GAM gives the (110) surface of wolframite-type ScNbO4 (P2/c) (7.3 Å film) an E_vac − E_VBM of 6.66 eV. r²SCAN predicts that a (11-20) slab of In2GaNSb2 (P3m1, no. 156) (t_film = 6.2 Å) has an E_vac − E_VBM of 4.79 eV. r²SCAN gives the (100) surface of orthorhombic LuFeO3 (Pnma) (11.0 Å film) an E_vac − E_VBM of 4.92 eV. vdW-DF2 gives a (10-10) slab of potassium iron molybdenum oxide (KFeMo2O8) (P-3m1, no. 164) (t_film = 4.9 Å) (remark: doubtful) an E_vac − E_VBM of 5.31 eV. vdW-DF3-opt2 predicts that a 2D form of ordered Zr0.25Ti0.75Se2 has an E_vac − E_VBM of 5.61 eV. LDA gives a (110) slab of ordered LiBr0.5I0.5 (I-42d, no. 122) (t_film = 8.6 Å) an E_vac − E_VBM of 6.87 eV. r²SCAN gives a (100) slab of cesium calcium manganese chloride (CsCaMnCl6) (C2, no. 5) (t_film = 10.4 Å) an E_vac − E_VBM of 6.98 eV. HSE06 predicts that the (100) surface of In4GaP4Sb (Imm2) (6.3 Å film) has an E_vac − E_VBM of 4.85 eV. r²SCAN gives a (11-20) slab of ordered Ga0.5Al0.5Bi (R3m, no. 160) (t_film = 11.2 Å) an E_vac − E_VBM of 4.34 eV. PBEsol gives a (001) slab of AuAsTe (C2/m, no. 12) (t_film = 6.6 Å) an E_vac − E_VBM of 4.78 eV. HSE06+D3(BJ) gives a 2D form of ordered Hf0.8Zr0.2Se1.6Te0.4 (Cm, no. 8) (1 monolayer) (remark: doubtful: this k-mesh is coarse for a metal) an E_vac − E_VBM of 5.35 eV. r²SCAN+D3(BJ)-ATM predicts that the (010) surface of Ca2VO4 (Pbam) (9.2 Å film) has an E_vac − E_VBM of 2.99 eV.